DFT results

## IrTcB4 (space group Pmm2, #25)
PBEsol results
logarithmically averaged phonon energy ħω_log: 25.0 meV
London penetration depth λL in the clean limit: 70 nm
intrinsic coherence length ξ0: 53 nm
superconducting gap anisotropy on the Fermi surface: 55 %
λ⟨ω²⟩: 1325 meV²

## BeHfB (space group P-6m2, #187)
PBEsol results
logarithmically averaged phonon energy ħω_log: 32.4 meV
London penetration depth λL in the clean limit: 40 nm
intrinsic coherence length ξ0: 2756 nm
λ⟨ω²⟩: 842 meV²

## Sn2AsI2 (space group P-3m1, #164)
PBEsol results
logarithmically averaged phonon energy ħω_log: 5.8 meV
London penetration depth λL in the clean limit: 101 nm
intrinsic coherence length ξ0: 81 nm
superconducting gap anisotropy on the Fermi surface: 30 %
λ⟨ω²⟩: 58 meV²

## TiAl3-type Ga3Hf
r²SCAN results
logarithmically averaged phonon energy ħω_log: 14.3 meV
r2SCAN product λ⟨ω²⟩ of EPC constant and mean square phonon frequency: 81 meV²

## LiLaBe4C4 (space group P4/mmm)
PBEsol results
logarithmically averaged phonon energy ħω_log: 33.9 meV
London penetration depth λL in the clean limit: 62 nm
intrinsic coherence length ξ0: 37 nm
superconducting gap anisotropy on the Fermi surface: 65 %
λ⟨ω²⟩: 1701 meV²

## Ti3N2H2 (space group R-3m, #166)
PBEsol results
logarithmically averaged phonon energy ħω_log: 40.2 meV
London penetration depth λL in the clean limit: 45 nm
intrinsic coherence length ξ0: 1293 nm
λ⟨ω²⟩: 1159 meV²

## NaRa (space group Pm-3m)
PBEsol results
logarithmically averaged phonon energy ħω_log: 4.3 meV
λ⟨ω²⟩: 13 meV²

## PdBaSi3 (space group I4mm, #107)
PBEsol results
logarithmically averaged phonon energy ħω_log: 20.7 meV
London penetration depth λL in the clean limit: 49 nm
intrinsic coherence length ξ0: 546 nm
superconducting gap anisotropy on the Fermi surface: 46 %
λ⟨ω²⟩: 306 meV²

## Hf2Ta5Ga (space group P4/mmm)
PBEsol results
logarithmically averaged phonon energy ħω_log: 11.8 meV
London penetration depth λL in the clean limit: 50 nm
intrinsic coherence length ξ0: 37 nm
superconducting gap anisotropy on the Fermi surface: 36 %
λ⟨ω²⟩: 176 meV²

## BaHg (space group Pm-3m)
PBEsol results
logarithmically averaged phonon energy ħω_log: 6.1 meV
London penetration depth λL in the clean limit: 47 nm
intrinsic coherence length ξ0: 2278 nm
λ⟨ω²⟩: 23 meV²

## YAu2Cd (space group Fm-3m)
PBEsol results
logarithmically averaged phonon energy ħω_log: 4.4 meV
London penetration depth λL in the clean limit: 41 nm
intrinsic coherence length ξ0: 315 nm
superconducting gap anisotropy on the Fermi surface: 28 %
λ⟨ω²⟩: 50 meV²

## Bi2RuZr6 (space group P-62m, #189)
PBEsol results
logarithmically averaged phonon energy ħω_log: 11.1 meV
London penetration depth λL in the clean limit: 90 nm
intrinsic coherence length ξ0: 36 nm
superconducting gap anisotropy on the Fermi surface: 45 %
λ⟨ω²⟩: 158 meV²

## ditantalum boride (Ta2B) (space group I4/m, #87)
PBEsol results
logarithmically averaged phonon energy ħω_log: 20.6 meV
London penetration depth λL in the clean limit: 51 nm
intrinsic coherence length ξ0: 1525 nm
λ⟨ω²⟩: 285 meV²

## LiAl2B4 (space group Immm)
r²SCAN results
logarithmically averaged phonon energy ħω_log: 56.4 meV
r2SCAN product λ⟨ω²⟩ of EPC constant and mean square phonon frequency: 1116 meV²

## Be2PtLi (space group Fm-3m, #225)
PBEsol results
logarithmically averaged phonon energy ħω_log: 19.9 meV
London penetration depth λL in the clean limit: 29 nm
intrinsic coherence length ξ0: 307 nm
superconducting gap anisotropy on the Fermi surface: 33 %
λ⟨ω²⟩: 664 meV²

## In2TcTi2Li (space group P4/mmm, #123)
PBEsol results
logarithmically averaged phonon energy ħω_log: 12.9 meV
London penetration depth λL in the clean limit: 71 nm
intrinsic coherence length ξ0: 150 nm
superconducting gap anisotropy on the Fermi surface: 100 %
λ⟨ω²⟩: 221 meV²
thermodynamic critical field μ₀H_c(T = 0 K): 24 mT